SrMn2P2 in P-3m1 / r²SCAN+rVV10, averaged at 300 K / average effective mass of holes 0.50 m_e
CaGeP2S6 in P21 / r2SCAN / clamped-ion dielectric permittivity ε(∞) 5.76 / lowest optical phonon frequency ω<sub>opt</sub>(Γ) 57 cm-1 / highest phonon frequency at Γ with the non-analytical term correction 657 cm-1 / lowest principal static relative permittivity 11.03
YAlH<sub>6</sub> in R-3m, No. 166, temperature: 600, doping: 21 / a constant relaxation time in r²SCAN with spin-orbit coupling / S (n-type, 10²¹ cm⁻³, 600 K, constant τ) -88 μV/K / S (p-type, 10²¹ cm⁻³, 600 K, constant τ) 164 μV/K
BaPdBi3 in I4mm / r²SCAN with spin-orbit coupling / average band spin splitting at the Fermi energy calculated with r2SCAN 237 meV
Zr<sub>3</sub>TcOs<sub>2</sub> in P-3m1, No. 164 / anisotropic Eliashberg theory in PBEsol / T<sub>c</sub> (aniso. Eliashberg) 0.0 K
BaCu<sub>2</sub>Ge<sub>2</sub>O<sub>7</sub> in Pnma, No. 62 / a learned potential, quasi-harmonic to first order, on a structure that the potential relaxed and DFT didn't / MLIP-predicted c-axis CTE at 300 K 10.2 ppm/°C
ThAg<sub>2</sub> in P6/mmm, No. 191 / PBEsol / total magnetic moment per atom 0.00 Bohr magnetons per atom
α-Na<sub>2</sub>MgPb / r²SCAN+rVV10 / total magnetic moment per atom 0.00 Bohr magnetons per atom
RbLiO in P6<sub>3</sub>/mmc, No. 194 / r2SCAN / calculated E<sub>gap</sub> 2.98 eV
Zn<sub>3</sub>WN<sub>4</sub> in Pmn2<sub>1</sub>, No. 31 / TASK / calculated min. direct gap minus E<sub>g</sub> (TASK mGGA) 0.21 eV
Li<sub>3</sub>Pb<sub>2</sub> in I4/mmm, No. 139 / r2SCAN / mean atomic volume 21.1 Å3/atom
HgCN<sub>2</sub> in P2<sub>1</sub>/c, No. 14 / r²SCAN+D4 / ΔH<sub>f</sub> 0.42 eV/atom [lab value: HgCN2 (phase not stated): formation enthalpy = 276 kJ/mol, or 0.715 eV/atom (298 K)]
LaB2C4 in Pm / r2SCAN / density ρ 4.33 g/cc / energy relative to the most stable decomposition products 65 meV per atom / cohesive energy E<sub>c</sub> 6.98 eV/atom / DOS(E<sub>F</sub>) 0.12 per eV per atom
NbSe2Cl2 in C2/m / HSE06 / calculated minimum direct energy gap 2.09 eV / density ρ 3.76 g/cc / energy relative to the most stable decomposition products 5 meV per atom
CaCuP in P6<sub>3</sub>/mmc, No. 194 / HSE06 / calculated minimum direct energy gap 1.35 eV
Pb<sub>4</sub>ZnTe<sub>5</sub> in P3m1, No. 156 / HSE06 / calculated minimum direct energy gap 1.29 eV
CaPd<sub>2</sub>Zn<sub>2</sub> in I4/mmm, No. 139 / r2SCAN / ΔH<sub>f</sub> -0.57 eV/atom
RuCu<sub>2</sub>Be<sub>3</sub> in P4/mmm, No. 123 / r2SCAN / mean atomic volume 10.0 Å3/atom
Ca<sub>2</sub>MgPd<sub>2</sub> in C2/m, No. 12 / r2SCAN / density ρ 4.48 g/cc / cohesive energy E<sub>c</sub> 3.28 eV/atom / DOS(E<sub>F</sub>) 0.45 per eV per atom
PbBeSiO<sub>4</sub> in Cc, No. 9 / r2SCAN / mean atomic volume 12.4 Å3/atom
LiBe2As2 in P-3m1 / r2SCAN / mean atomic volume 15.5 Å3/atom
rhombohedral pyrochlore La<sub>3</sub>Zn<sub>2</sub>Sb<sub>3</sub>O<sub>14</sub> / r2SCAN / total magnetic moment per atom 0.00 Bohr magnetons per atom
Na<sub>5</sub>AgTe<sub>3</sub> in P3m1, No. 156 / r²SCAN+rVV10 / density ρ 3.76 g/cc / cohesive energy E<sub>c</sub> 2.73 eV/atom
CsBiF4 in P21 / HSE06+D3 / calculated E<sub>gap</sub> 6.11 eV